First-principles data

## orthorhombic SrSnS2 (010) surface [Pmn21, orthorhombic], 11.8 Å thin film
HSE12 results
calculated smallest direct gap: 1.128 eV

## monoclinic IrTe5 (010) surface [C2/m, monoclinic], 6.1 Å thin film
DFT (LDA) results
remark: doubtful: it includes the strain energy of another functional's geometry
surface energy: 0.7 J/m2